Computed values

With r²SCAN, we obtain for C1 Fe3 Ti3 [P4/nmm] a net spin moment of 0.6 μ_B/atom.
Calculations on Ag4 O7 V2 [R-3] with r²SCAN+rVV10 yield a net spin moment of 0.0 μ_B/atom.
Calculations on Cs3 H4 Rh1 [I4/mmm] with r²SCAN yield a net spin moment of 0.0 μ_B/atom.
With r²SCAN, we obtain for K5Mo3Re8O31 [Amm2] (remark: the magnetic order is undecided) a net spin moment of 0.0 μ_B/atom.
Calculations on BaGa2SiTe6 [P1] with r²SCAN+rVV10 yield a net spin moment of 0.0 μ_B/atom.
With r²SCAN, we obtain for ScFe6Pt6 [C2/m] a net spin moment of 1.6 μ_B/atom.
With r²SCAN, we obtain for B4 Cr1 Hf1 [Pbam] (remark: the magnetic order is undecided) a net spin moment of 0.2 μ_B/atom.
Calculations on LiBH4 phase III with r²SCAN yield a net spin moment of 0.0 μ_B/atom.
Calculations on In1 Lu2 [P6_3/mmc] with r²SCAN yield a net spin moment of 0.1 μ_B/atom.
Calculations on Cr1 Hf1 N2 [R-3m] with r²SCAN yield a net spin moment of 0.5 μ_B/atom.
With r²SCAN, we obtain for Cu1 Ge1 Mn1 [F-43m] a net spin moment of 1.3 μ_B/atom.
With PBE, we obtain for NaCuZnS2 [P3m1] a net spin moment of 0.0 μ_B/atom.